DFT results

According to PBE, a sheet of WMoO6 (Pmn21) (1 layer) has a theoretical band gap of 1.1 eV.
According to r2SCAN, PbGeSi4 (P3m1, no. 156) has a theoretical band gap of 0.0 eV.
According to PBEsol, Co2FeSi6 (P-3m1, no. 164) has a theoretical band gap of 0.0 eV.
According to HSE06@PBE, the (11-20) face of Ca2NCl (R-3m, no. 166) (film thickness 9.0 Å) has a theoretical band gap of 2.0 eV.
In experiments on bulk VN (NaCl type, Fm-3m), the band gap is 0 eV (a metal, no gap). At the RPBE level, the (11-20) face of WC-type VN (film thickness 8.2 Å) shows a theoretical band gap of 0.0 eV.
At the PBE level, the (001) surface of scheelite-type RbTcO4 (I41/a) (13.1 Å film) shows a theoretical band gap of 3.3 eV.
In experiments on IrMo (Pmma), the band gap is 0 eV (a metal, no gap). According to PBEsol, IrMo (R-3m, no. 166) has a theoretical band gap of 0.0 eV.
At the LDA level, the (11-20) face of CuSi2P3 (P3m1, no. 156) (film thickness 3.8 Å) shows a theoretical band gap of 0.8 eV.